Computed values

RPBE//r2SCAN+rVV10 run on F-terminated m-HfO2(-111) (18.3 F nm⁻²), reaction Hf(tfac)4* → Hf vacancy + Hf(tfac)4(g) (tfac = trifluoroacetylacetonate) at a top Hf atom (originally bonded to 6 F; already out on the surface, 6.3 Å from its lattice site), reconstructed surface, 1.31 nm² cell (remark: not checked against measurements; crowded by its periodic images; includes a rearrangement of the surface; the surface has many rebuilt forms, and lower ones may exist; the surface is metastable, as it has a lower form) finished: desorption energy of the volatile etch product = -1.42 eV
HSE06 run on Si on C's site near the interface of nitrided SiO2 on the polar faces of 4H-SiC, 3.8 Å into the 4H-SiC from interface 1, the Si face, (0001), of 4H-SiC against nitrided SiO2, at a site bonded to 4 Si (remark: one site in one model; this method missed its lab check) finished: spacing of the (q/q−1) and (q+1/q) charge transition levels, U_eff = ε(q/q−1) − ε(q+1/q), at q = +1 = 0.57 eV
ωB97M-V//ωB97X-D3(BJ) run on bimolecular gas-phase abstraction step Br + SiCl(CH3)3 → SiCl(CH2)(CH3)2 + HBr finished: enthalpy of reaction at 298 K = 68.1 kJ mol⁻¹, ΔG_rxn (100 °C, 1 bar) = 52.8 kJ mol⁻¹, ΔG_rxn (200 °C, 1 bar) = 48.6 kJ mol⁻¹, ΔG_rxn (300 °C, 1 bar) = 44.4 kJ mol⁻¹, ΔG_rxn (400 °C, 1 bar) = 40.2 kJ mol⁻¹
HSE06 run on h-BN (space group P63/mmc), C on B's site next to a vacancy of N, at the measured lattice, charge 0, Cs symmetry finished: average distance between the defect C atom and 2 neighboring N atoms = 1.380 Å
ωB97M-V//ωB97X-D3(BJ) run on gaseous MnCp(CO)(OH2), name: aqua(carbonyl)(cyclopentadienyl)manganese (remark: a ground state's spin is unsure) finished: change in cation energy upon geometry optimization from the neutral structure = -0.62 eV
r2SCAN run on wurtzite AlN, boron–silicon defect pair (B_Al–Si_Al), charge -1, atom: B with 3 N at 1.66 to 1.68 Å and 2 Al at 2.19 to 2.21 Å, part of the defect finished: ground-state Bader charge of B = 0.78 e
rev-vdW-DF2 run on α-quartz SiO2(10-10) with 7.6 vicinal silanols per nm², ordered monolayer of the silanetriol C12H28O3Si (O-H* + R-Si(OH)3 → O-Si(OH)2R* + H2O, R = dodecyl), molecular coverage 3.82 nm⁻², 1 per periodic cell (remark: not checked against measurements; the silanes aren't cross-linked) finished: grafting energy per molecule from the vapour onto the ungrafted surface (favourable when negative) = -1.55 eV, reaction energy per unit area relative to the uncoated surface and gas-phase molecules (negative = favorable) = -5.9 eV/nm²
r2SCAN+rVV10 run on TMIn precursor adsorbed on a bare (110)-oriented RuO2 substrate, intact molecule, surface coverage 0.85 nm^-2 (remark: the slab's magnetism is unchecked; the slab's magnetism is probably much exaggerated; at best metastable, as a reacted form is lower in r2SCAN+rVV10) finished: total Bader charge summed over the adsorbate atoms, net of nuclear charge = 0.27 e, work function shift upon adsorption = -1.01 eV, absolute value of the Hirshfeld magnetic moment on the adsorbate = 0.00 μB
RPBE on r2SCAN geometries run on W (space group Pm-3n, No. 223), manganese impurity atoms dissolved (remark: the same calculation in r2SCAN missed its lab check) finished: activation energy for interstitial diffusion at equilibrium, referenced to the most stable site = 5.35 eV
transition-state theory on r2SCAN+rVV10 run on a-TiSi2O6, one CO2 molecule, at one cell's bottleneck, in a ring of 2 Ti, 4 Si and 6 O atoms, centred 2.3 Å from the nearest atom of the undisturbed glass, closest contact C to O 2.51 Å (remark: not checked against measurements; a learned potential made the glass; bonds of the glass change; may hold only below about 10^3 Pa; for the intact gas, which may also react with the glass; uncertain by an order of magnitude or more; a real film may be far more permeable) finished: log₁₀[P/(mol m⁻¹ s⁻¹ Pa⁻¹)] (that cell, dilute gas, 25 °C) = -28.5
DD-r2SCAN run on C (space group Fd-3m, No. 227), sulfur-vacancy complex (S_C–V_C), ground-state structure at each charge state q finished: (0/−1) acceptor level above the valence band = 3.80 eV, pressure derivative of the (0/-1) level position above the valence-band maximum = 11 meV/GPa, d[E_C − ε(0/-1)]/dP = -5 meV/GPa
r2SCAN+rVV10 run on a free-standing (001) film of 6 cation layers cut from polar orthorhombic (Pca21) Hf0.5Zr0.5O2, polar axis c, Hf and Zr in alternate planes, 1×2 cell, with 2 × (OH⁻ added on the positive face and H⁺ added on the negative face), doped with 1 Ta for Hf and 1 N for O per 53 Å² cell, dopants in the outermost cation layer at the polarization's negative face (remark: this method missed its lab check) finished: dopant segregation energy referenced to the mid-film site, negative when segregation is favored = -1.116 eV per Ta
r2SCAN+rVV10//rev-vdW-DF2 run on the reaction Mo(acac)3* → Mo(acac)2* + acac* on Mo(110) precovered with 24.0 B per nm², 1.75 nm² cell, acac: acetylacetonate (remark: the same calculation in rev-vdW-DF2 missed its lab check on clean surfaces' barriers; the search may have missed a lower arrangement of the layer; DFT didn't follow the whole path; it binds differently on the clean surface) finished: ΔΔE_TS (covered − clean, each vs. gas phase) = 4.41 eV
HSE06 run on sphalerite (ZnS), nitrogen substituting for sulfur (N_S), total magnetic moment 1 μB for q = 0 and 0 μB for q = -1 finished: (0/−1) acceptor level above the valence band = 0.26 eV, (0/−1) acceptor level below the conduction band = 3.12 eV
PBEsol ΔSCF on r2SCAN+rVV10 geometries run on bare TiN(100), surface Ti atom (bonded to 5 N and H, and to B of the adsorbate; 0.1 Å below the adsorbate-free surface's top heavy atom) beside the adsorbed product of the step BH3 → BH2* + H*, coverage 0.86 per nm² (remark: its lab check passed, but had no case like this; its calibration, in a metal, may not carry over; the product may have lower forms) finished: Ti 2p3/2 binding energy (referenced to the Fermi level, calibrated to one measured line) = 454.86 eV
r2SCAN run on wurtzite GaN (space group P63mc), In on Ga's site next to interstitial N, net spin 1 μB at charge +2 and 2 μB at charge +1 (remark: the pair isn't bound at some charges; one charge would lose its carrier to a band; from an extrapolated curve; such values missed their lab check) finished: structural relaxation energy of the q = +2 state from the atomic positions of the q = +1 state = 0.59 eV, S_HR in charge state +2, from the geometry of charge state +1 = 16